Calculated properties

r2SCAN run on Ni-for-Cu substitution at the (112)[11̄0] symmetric tilt grain boundary in the θ phase CuAl₂, solute coverage of one atom per 0.83 nm² (remark: not checked against measurements) finished: segregation energy at the most stable site, relative to a substitutional site in bulk CuAl₂ (negative = favorable segregation) = -0.29 eV
ωB97M-V//ωB97X-D3(BJ) run on gas-phase reaction Ru(C2H5)Cp(CO)2 + Si(OH)2(OSiH3)2 → Ru(OSi(OH)(OSiH3)2)Cp(CO)2 + C2H6, second reactant: a molecular model of a geminal silanol; surface modeled: silica (remark: not checked against measurements; DFT didn't confirm the whole path) finished: enthalpy of the singlet transition state for step 1 of 2 relative to the separated reactants at 298 K = 113.2 kJ/mol